First-principles data

Q: What does DFT-HSE06 give for orthorhombic Cs2AgAs (Cmcm, orthorhombic) (+3% biaxial strain in the (001) plane)?
A: The calculated E_g^dir is 1.661 eV.

Task: estimate the DFT (LDA) result for cubic MgTl (Pm-3m, cubic) (on the lattice of LiTl).
Answer: calculated E_g 0.00 eV

Q: What does DFT-r2SCAN give for rhombohedral RbK2Ag3Sb2 (R-3m, rhombohedral)?
A: The lowest optical-branch frequency at the BZ center (negative for an imaginary mode) is 50.94 cm⁻¹, the ⟨ε_∞⟩ is 7.538 and the long-wavelength index of refraction (isotropic average) is 2.745.

Task: estimate the WC result for tetragonal CsRb3Se2 (P-4m2, tetragonal).
Answer: lowest optical-branch frequency at the BZ center (negative for an imaginary mode) 43.06 cm⁻¹

Task: estimate the DFT-PBEsol result for orthorhombic Si7C (Pmm2, orthorhombic).
Answer: volume 17.1 Å³/atom

Q: What does rev-vdW-DF2 give for monoclinic Ga2Si2O7 (C2/m, monoclinic)?
A: The formation enthalpy is -2.48 eV/atom.

Q: What does DFT-PBEsol give for monoclinic BaScTe3 (C2/m, monoclinic)?
A: The incompressibility is 28 GPa.

Task: estimate the DFT-r2SCAN result for hexagonal VB2 (+3% uniaxial strain along [0001]).
Answer: lowest optical-branch frequency at the BZ center (negative for an imaginary mode) 458.4 cm⁻¹

Q: What does DFT-PBEsol give for tetragonal AuAgCu (I4mm, tetragonal)?
A: The Θ_D (elastic) is 216.7 K.

Task: estimate the DFT-PBEsol result for tetragonal InBN2 (P-4m2, tetragonal) (+1.5% biaxial strain in the (110) plane) (remark: doubtful: two programs disagree under PBEsol).
Answer: c-axis lattice thermal conductivity at 300 K 27.03 W m⁻¹ K⁻¹

Q: What does DFT-PBEsol give for tetragonal KCaP (P4/nmm, tetragonal)?
A: The ε(0) is 15.7.

Task: estimate the DFT-PBEsol result for rhombohedral FrKI2 (R-3m, rhombohedral) (-1.5% biaxial strain in the (0001) plane).
Answer: volume 49.8 Å³/atom

Q: What does DFT (LDA) give for PtNiAgAl3 (P4mm)?
A: The volume is 13.7 Å³/atom.

Task: estimate the DFT-HSE06 result for orthorhombic InPO4 (Cmmm, orthorhombic) (+3.6% shear strain between [010] and [100]) (remark: doubtful: two programs disagree under PBEsol).
Answer: lowest optical-branch frequency at the BZ center (negative for an imaginary mode) 37.39 cm⁻¹

Task: estimate the PET-MAD-S 1.6 (machine-learned potential) result for monoclinic MoNAs (C2/m, monoclinic).
Answer: formation enthalpy -0.09 eV/atom

Q: What does rMGGAC give for cubic FrCsAgTlCl6 (F-43m, cubic) (remark: doubtful)?
A: The directionally averaged hole effective mass (harmonic mean) is 0.700 m_e.

Q: What does DFT-PBEsol give for tetragonal Mn2Fe2N (P4/mmm, tetragonal)?
A: The DOS within ~0.4 eV of E_F is 1.146 states/eV per atom, the spin polarization near the Fermi level is 6.66 %, the largest local spin magnetic moment μ_spin is 2.733 Bohr magnetons and the mixing energy relative to Mn4N and Fe4N in the Pm-3m structure is 23.15 meV atom⁻¹.

Q: What does DFT-PBEsol give for NbNi (Pmma) (remark: without LO-TO splitting)?
A: The maximum zone-center phonon frequency (no LO-TO splitting) is 250 cm⁻¹.

Task: estimate the WC result for cubic LaAg2Al (Fm-3m, cubic).
Answer: volume 21.4 Å³/atom

Q: What does DFT-PBEsol give for trigonal RbHgBiCl6 (P312, trigonal)?
A: The conduction-band effective mass is 1.01 m_e.

Q: What does DFT (LDA) give for orthorhombic TiCuAl4 (Cmmm, orthorhombic)?
A: The volume is 17.4 Å³/atom.

Q: What does DFT-r2SCAN give for orthorhombic Al6As5Sb (C222, orthorhombic) (at 2 GPa)?
A: The volume is 23.3 Å³/atom.

Task: estimate the DFT-r2SCAN result for cubic K2TiTeO6 (Fm-3m, cubic) (remark: doubtful).
Answer: directionally averaged hole effective mass (harmonic mean) 1.283 m_e

Task: estimate the DFT-PBEsol result for BeZnS2 (Pmc21).
Answer: longitudinal sound speed in the polycrystalline material 6.545 km/s, transverse sound velocity v_t of the polycrystalline aggregate 3.649 km/s and Θ_D (elastic) 474.3 K

Task: estimate the DFT-PBEsol result for monoclinic LaBrClI (Pm, monoclinic) (+2.25% shear strain between [100] and [010]) (remark: without LO-TO splitting).
Answer: maximum zone-center phonon frequency (no LO-TO splitting) 211 cm⁻¹

Task: estimate the HSE12s result for monoclinic Pb2GeSiS8 (C2/m, monoclinic).
Answer: calculated E_g 0.25 eV

Task: estimate the r2SCAN+SOC result for Li3Lu2ScPt3Ge3 (Imm2).
Answer: calculated E_g 0.72 eV

Task: estimate the DFT-HSE06 result for PbCdTe2 (P3m1).
Answer: calculated E_g^dir 1.461 eV

Task: estimate the DFT-HSE06 result for vacancy-ordered double perovskite Cs2HfBr6 (Fm-3m).
Answer: calculated E_g^dir 4.524 eV

Task: estimate the HISS result for AlV3O6 (R3) (remark: not the ground state).
Answer: volume 9.6 Å³/atom

Task: estimate the DFT-HSE06 result for orthorhombic CaCoAgGe2 (F222, orthorhombic).
Answer: magnetization M 0.40 Bohr magnetons per atom

Task: estimate the DFT-r2SCAN result for TiIn (P4/mmm) (on the lattice of TiAl).
Answer: ρ(300 K) 9.4 μΩ-cm